{"formula": "gaseous HfClBr2⁻", "case": "singlet, anion of: dibromochlorohafnium", "xc": "ωB97X-D3(BJ)", "Hirshfeld charge on Hf [e]": -0.04, "Hirshfeld charge on Cl [e]": -0.31, "q_Hirshfeld per Br atom [e]": -0.32}
{"formula": "gas-phase reaction Rh(EtCp)(CO)2 + NH3 → Rh(NH2)(CO)2 + EtCpH", "xc": "CCSD(T)//PBE0-D3(BJ)", "remark": "not checked against measurements; the saddle lies below the separated products; the barrier from the reactants' complex may be much higher", "single-step enthalpy barrier at 298 K from separated reactants [kJ/mol]": 129.8}
{"formula": "the aqueous oxidation of the Si-H bond of SiH2F-H by HO2⁻", "case": "3 further explicit waters, etchant at 1 mol/L, multistep oxidation", "xc": "r2SCAN-D4/SMD//B3LYP-D4", "remark": "this method missed its lab check; in ωB97M-V/SMD it lies below a neighboring minimum, so is no barrier from that side", "ΔG_TS1 relative to the sum of the isolated reactants (Si–O bond making, T = 25 °C) [kJ/mol]": 19.4}
{"formula": "anatase titanium dioxide", "case": "V_O-V_Ti associate, ground-state configuration in each charge state", "xc": "HSE06 hybrid DFT", "remark": "an unsure charge correction; not checked against measurements", "ΔE_form at ε_vol = +1.5% (hydrostatic), q = -2, EF at VBM [meV]": -182, "change in defect formation energy at +2% biaxial strain in the (001) plane for charge state -2, with the Fermi level at the VBM [meV]": -599, "change in defect formation energy at +1% strain under uniaxial stress along [100] for charge state -2, most favorable orientation, Fermi level at the VBM [meV]": -124}
{"formula": "parallel bilayer of Bi2Se3 on InSe sliding from AbbA BcAbC to AbbA CaBcA stacking", "case": "registry given bottom first, anions in caps, strained to a shared lattice constant a", "xc": "rev-vdW-DF2", "remark": "not checked against measurements; sensitive to the choice of valence shells", "interlayer binding energy (in AbbA CaBcA stacking) [meV/Å²]": 17.43, "sliding barrier (out of AbbA CaBcA stacking) [meV per unit cell]": 24.86, "sliding barrier per area (out of AbbA CaBcA stacking) [meV/Å²]": 1.713, "sliding barrier (out of AbbA BcAbC stacking) [meV per unit cell]": 20.76, "peak interlayer shear stress (out of AbbA CaBcA stacking) [MPa]": 358}
{"formula": "aqueous cleavage of the Si-Si bond of SiH(OSiH3)2-SiH3 (a cluster model of silicon's native oxide) by F⁻", "case": "with 3 extra explicit water molecules and 1 M etchant, via an associative route", "xc": "LC-ωPBE-D3(BJ)/SMD//B3LYP-D4", "remark": "this method missed its lab check; no saddle was found, so a constrained structure stands in for it", "G_rel of the second TS (Si–Si bond rupture, 25 °C, zero at the isolated reactants) [kJ/mol]": 73.6}
{"formula": "O2 adsorbed on Si-terminated ZrSi2(021) (axes c < a < b)", "xc": "detailed balance with unit sticking on RPBE//rev-vdW-DF2", "remark": "the same calculation in rev-vdW-DF2 missed its lab check on binding energies; some starts fell apart, so it may be short-lived", "log10 of the desorption rate constant in s⁻¹ at 200 °C": -6.6, "log10 of the desorption rate constant in s⁻¹ at 300 °C": -2.6, "log10 of the desorption rate constant in s⁻¹ at 400 °C": 0.1}
{"formula": "the aqueous cleavage of the Ge-Si bond of GeHF2-SiH3 (a cluster model of SiGe) by F⁻", "case": "3 further explicit waters, etchant at 1 mol/L, associative path", "xc": "ωB97M-V/SMD//B3LYP-D4", "remark": "this method missed its lab check; no saddle was found, so a constrained structure stands in for it; in ωB97M-V/SMD it lies below a neighboring minimum, so is no barrier from that side", "ΔG_TS1 relative to the sum of the isolated reactants (Ge–F bond making, T = 25 °C) [kJ/mol]": 33.3}